When Sc2AlN3 (100) (Cmc2_1, #36) (16.0 Å film) is calculated with TPSS (remark: doubtful: it includes the strain energy of another functional's geometry), the surface energy σ is 1.45 J/m².